compound  space group  case  experiment  theory  result
tetragonal Ag2MgSiSe4  No. 121  -  -  r²SCAN+rVV10  bulk elastic modulus 57 GPa
triclinic ordered Hf0.5Ti0.5S3  No. 2  -  -  TASK  theoretical E_g^dir − E_g (TASK) 0.04 eV
Sc4As3Se  Pm-3m  -  -  r2SCAN  ρ 4.92 g/cm³; formation energy ΔE_cp relative to the most competing phases 8 meV atom⁻¹; cohesion energy 5.10 eV atom⁻¹; density of states at the Fermi energy 0.24 per eV per atom
tetragonal ZnBeTe2  No. 115  temperature: 300  -  r²SCAN+rVV10  c-axis lattice thermal conductivity at 300 K from the Boltzmann transport equation with r2SCAN 18.86 W/m·K
monoclinic ordered FeSe1.5S0.5  No. 7  -  -  r²SCAN+rVV10  atomic volume 15.5 Å³/atom
hexagonal Be4Sn2O7  No. 186  -  -  r2SCAN  net magnetic moment μ 0.00 μB/atom
Ag3Sn5P6  I-43m  -  -  r2SCAN  shear modulus 30 GPa; Young's modulus 76 GPa
rhombohedral Pb4Sb3  No. 166  -  -  rev-vdW-DF2  ρ 8.58 g/cm³; formation energy ΔE_cp relative to the most competing phases 31 meV atom⁻¹; density of states at the Fermi energy 0.40 per eV per atom
anatase TiO2  -  -  smallest direct gap 3.5 eV (anatase), density 3.84 g/cm³ (anatase)  HSE06+D3  theoretical minimum direct band gap 4.06 eV; ρ 3.99 g/cm³; formation energy ΔE_cp relative to the most competing phases -140 meV atom⁻¹
YAlO3  Pnma  temperature: 300, grain: 20  thermal conductivity 11 W/(m K) (orthorhombic, single crystal, 300 K, undoped)  Boltzmann equation in r²SCAN  lattice thermal conductivity (κ_xx + κ_yy + κ_zz)/3 at 300 K (r2SCAN, BTE) 11.38 W/m·K; lowest directional κ_L at 300 K (r2SCAN, phonon BTE) 9.90 W/m·K; κ_L,max/κ_L,min at 300 K (r2SCAN, BTE) 1.27; mean relative phonon linewidth at 300 K (BTE, r2SCAN) 1.53 %; off-diagonal fraction κ_OD/κ_L at 300 K (BTE, r2SCAN) 5.29 %; r²SCAN κ_l,avg at T = 300 K and grain size d = 20 nm 4.1 W/m·K
RuSb3  Im-3  -  -  r2SCAN  bulk elastic modulus 95 GPa
Li5Ag4Sb3  P31m  (10-10) surface  -  r2SCAN  γ_surf 0.54 J m-2
orthorhombic MgAlAsSe  No. 25  temperature: 300  -  HSE06  lattice thermal conductivity along the c axis at 300 K (BTE, HSE06) 15.22 W/m·K
Tl2Ta4O11  C2/c  (111) surface  -  r2SCAN  γ_surf 0.93 J m-2
tetragonal CsNa2As4  No. 123  -  -  r2SCAN  optical transmission window width above the lowest-energy plasmon 0.09 eV; spectral width of the hyperbolic region 3.41 eV; CIELAB chroma 1; perceptual lightness L* 86; red–green coordinate a* 0.00; CIELAB b* 0.0
La2MgSnO6  P21/c  temperature: 300  -  Boltzmann equation in PET-MAD, on a structure that the potential relaxed and DFT didn't  wave-like tunneling fraction of κ_L at 300 K from the Boltzmann transport equation with a machine learning potential 9.80 %; fractional four-phonon scattering rate Γ_4/Γ_tot of heat-carrying phonons at 300 K from the Boltzmann transport equation (BTE) using an ML interatomic potential 2.7 %; MFP below which phonons contribute 50% of κ_lat at 300 K (ML potential, BTE) 49.4 nm; MLIP lattice thermal conductivity in the a direction at 300 K from the phonon BTE 4.34 W/m·K; b-axis lattice thermal conductivity at 300 K (machine-learned interatomic potential, phonon BTE) 4.15 W/m·K; MLIP-based BTE lattice thermal conductivity along c at 300 K 3.95 W/m·K